Simulation summary

Ti3C2Si [P63/mmc], O substituting for C, 1 in 16
functional: r2SCAN
substitution energy: -3.47 eV

Ni₂Cu₃ [C2/m, No. 12], (001) face, 12.1 Å film
functional: PBE
mean distance to the nearest neighbour: 2.471 Å
distance between the film's outermost nuclei: 10.97 Å
shortest distance between two atoms: 2.413 Å

wurtzite indium(III) phosphide [P6₃mc, No. 186], (101̄0) face, 10.7 Å film
functional: r2SCAN
electron affinity: 3.99 eV
experimental value: InP (cubic, F-43m): electron affinity 4.38 eV

zinc-blende aluminium nitride
functional: PET-OMat-S (machine-learned potential)
shear modulus (Hill average): 125.3 GPa
Young's modulus (Hill average): 308.1 GPa
elastic constant C11: 289.4 GPa
elastic constant C12: 140.2 GPa
elastic constant C44: 177.3 GPa
Poisson's ratio (Hill average): 0.230
experimental value: AlN (P63mc): shear modulus 126 GPa (ceramic, hot-pressed), Young's modulus 320 GPa (ceramic), Poisson's ratio 0.24 (ceramic, 298 K, hot-pressed)

SnBiSbTe₄, In-on-Sn substitution (InSn) in a sheet, 1 in 4
functional: PET-OMat-S (machine-learned potential)
substitution energy: 0.01 eV

Ge₂Si₂C [Cm, No. 8]
functional: PBE
density of states within about 0.4 eV of the Fermi level: 0.152 states/eV per atom

MoW2S3Se3, sheet
functional: r2SCAN
remark: doubtful
ionization energy: 6.03 eV

Ti₂CuAl₃ [Cm, No. 8], (010) face, 7.7 Å film
functional: PBE
work function: 4.02 eV

ordered In₀.₂Ga₀.₄Al₀.₄As [Cm, No. 8], (010) face, 8.2 Å film
functional: PBE0@PBE
ionization energy: 5.88 eV

ordered Mg₀.₇₅Zn₀.₂₅Se₀.₂₅S₀.₇₅ [Amm2, No. 38]
functional: WC
remark: doubtful: it includes the strain energy of another functional's geometry
energy of mixing from Mg3ZnS4 and Mg3ZnSe4 in the Cmmm structure: 15.59 meV/atom

GaAlO3 [R3c], (11-20) surface, 9.8 Å film
functional: MACE-MPA-0 (machine-learned potential)
surface energy: 1.57 J/m2

CaInAl₂As [P3m1, No. 156]
functional: PBE
lowest optical phonon at the zone centre (negative if imaginary): 51.32 cm⁻¹

hafnium diboride [P3̄m1, No. 164], La-on-Hf substitution (LaHf), 1 in 18
functional: r2SCAN
density of states within about 0.4 eV of the Fermi level: 0.070 states/eV per atom

SiO2, (110) film, about 9 Å thick
functional: PBEsol
ionization energy: 7.76 eV

rock-salt tantalum monocarbide, neutral C vacancy (VC), 32-atom cell, C-rich
functional: PBE
formation energy: 0.63 eV

ordered In₀.₂₅Ga₀.₇₅As₀.₅Sb₀.₅ [P3m1, No. 156], under +1.6% of biaxial strain in the (0001) plane
functional: HSEsol
computed gap between filled and empty levels: 0.000 eV

NaCrSe₂ [R3̄m, No. 166], (112̄0) face, 3.7 Å film
functional: PBEsol
largest spin moment on one atom: 2.766 μB

ordered SnS₀.₅Te₀.₅ [R3̄m, No. 166], (112̄0) face, 4.3 Å film
functional: SCAN
remark: doubtful: it includes the strain energy of another functional's geometry
surface energy: 0.13 J/m2

ordered LaIn₀.₅Ga₀.₅O₃ [R3̄, No. 148]
functional: PBEsol
remark: doubtful: the cell and its end members may not have kept one structure
energy of mixing from LaGaO3 and LaInO3 in the R-3c structure: 9.935 meV/atom

La₂AuAgSb₄ [P4̄m2, No. 115], Cu-on-Ag substitution (CuAg), 1 in 4
functional: r2SCAN
remark: doubtful: it includes the strain energy of another functional's geometry
substitution energy: 0.16 eV

PbGeSi₁₄ [P4̄2m, No. 111], Ga-on-Si substitution (GaSi) (site 5 of 5), 1 in 28
functional: PBE
substitution energy: 0.28 eV

SbTaS₄, 2D sheet
functional: HSE06
electron affinity: 5.49 eV

Ti2MoAl [Fm-3m], (110) surface, 8.9 Å film
functional: PBEsol
mean distance to the nearest neighbour: 2.642 Å
distance between the film's outermost nuclei: 6.652 Å
shortest distance between two atoms: 2.544 Å

beta-carborundum, (110) face, 13.9 Å film, hydrogen-capped
functional: HSE06@PBE
ionization energy: 5.68 eV